orthorhombic LaInO3 (Pnma), -1.5% uniaxial strain along [010] / PBE / distance from O to its farthest first-shell neighbor 2.498 Å / mean transverse strain ε_trans 0.472 %
SrHfTa2O8 (Cm), +0.75% biaxial strain in the (001) plane / PBEsol / distance from O to its farthest first-shell neighbor 2.134 Å / out-of-plane strain ε⊥ for the (001) orientation 0.112 %
ordered Hf0.5Ti0.5OS (Cmmm, no. 65), under 16 GPa pressure / PBEsol / distance from O to its farthest first-shell neighbor 2.044 Å / volume change -8.457 %
ordered CuIn0.5Al0.5O2 (C2/m, no. 12), -1.6% strain applied along the [010] axis / LDA / distance from O to its farthest first-shell neighbor 2.169 Å / mean transverse strain ε_trans 0.349 %
ferroelectric NaNO2, +1.6% strain applied along the [001] axis / PBEsol / distance from O to its farthest first-shell neighbor 1.267 Å / mean transverse strain ε_trans -0.301 %
karrooite (MgTi2O5) (Cmcm), at 3 GPa / PBEsol / distance from O to its farthest first-shell neighbor 2.181 Å / volume change -1.687 %
Li2TiO3 (Immm, no. 71) / PBEsol / distance from O to its farthest first-shell neighbor 2.164 Å
CdSn5O6 (Pmm2, no. 25), (001) in-plane biaxial strain of -1.5% / PBE+D3(BJ) / distance from O to its farthest first-shell neighbor 2.732 Å / out-of-plane strain ε⊥ for the (001) orientation 0.646 %
LuAlO3 (Imma) / r2SCAN / distance from O to its farthest first-shell neighbor 1.920 Å
ordered Ge0.5Si0.5O2 (Cmmm, no. 65), (001) in-plane biaxial strain of +2% / PBEsol / distance from O to its farthest first-shell neighbor 1.978 Å / out-of-plane strain ε⊥ for the (001) orientation -1.084 %
ordered Mg0.25Cd0.25Zn0.5O (Pmm2, no. 25), (100) in-plane biaxial strain of -3% / LDA / distance from O to its farthest first-shell neighbor 2.145 Å / out-of-plane strain ε⊥ for the (100) orientation 3.380 %
ZrTiO4 (P21/m), +1.5% biaxial strain in the (100) plane / PBE / distance from O to its farthest first-shell neighbor 2.138 Å / out-of-plane strain ε⊥ for the (100) orientation -0.721 %
Sr3HfTi2O9 (Cmmm, no. 65), (001) in-plane biaxial strain of +2% / PBEsol / distance from O to its farthest first-shell neighbor 2.086 Å / out-of-plane strain ε⊥ for the (001) orientation -0.976 %
ZnSiO3 (Ibam, no. 72), -1% strain applied along the [010] axis / PBEsol / distance from O to its farthest first-shell neighbor 1.633 Å / mean transverse strain ε_trans 0.423 %
SiCO4 (P21), +2.4% biaxial strain in the (001) plane / PBEsol / distance from O to its farthest first-shell neighbor 1.629 Å / out-of-plane strain ε⊥ for the (001) orientation -1.037 %
CuMnO2 (P-1, no. 2), under 1.5 GPa pressure / r2SCAN / distance from O to its farthest first-shell neighbor 1.935 Å / volume change -1.282 %
Pb2Se2VO8Cl (P2_1, no. 4), under 4 GPa pressure / r2SCAN / distance from O to its farthest first-shell neighbor 1.962 Å / volume change -6.614 %
Ta2O5 (Pmm2), +0.8% uniaxial strain along [010] / PBE / distance from O to its farthest first-shell neighbor 2.158 Å / mean transverse strain ε_trans -0.144 %
RuV3O8 (Cmmm, no. 65), -0.5% strain applied along the [001] axis / PBE (remark: doubtful) / distance from O to its farthest first-shell neighbor 2.006 Å / mean transverse strain ε_trans 0.142 %
Li3VO4 (Pnma, no. 62), -3% strain applied along the [001] axis / r2SCAN / distance from O to its farthest first-shell neighbor 1.930 Å / mean transverse strain ε_trans 0.767 %
BaSiO3 (Amm2, no. 38) / PBEsol / distance from O to its farthest first-shell neighbor 1.761 Å
Ca2TiSnO6 (Pmm2, no. 25), under 4 GPa pressure / PBEsol / distance from O to its farthest first-shell neighbor 2.067 Å / volume change -2.986 %
Li2TaNbO6 (C2), +1% uniaxial strain along [001] / PBEsol / distance from O to its farthest first-shell neighbor 2.102 Å / mean transverse strain ε_trans 0.025 %
kyanite (Al2SiO5) (P-1), +3% uniaxial strain along [001] / PBE / distance from O to its farthest first-shell neighbor 2.020 Å / mean transverse strain ε_trans -0.691 %